First-principles data

r2SCAN run on KAcRhO3 (space group C2/m) finished: largest spin moment within a sphere = 0.57 μB
r2SCAN+U run on Ca2CuO2F2 (space group I4/mmm) finished: largest spin moment within a sphere = 0.56 μB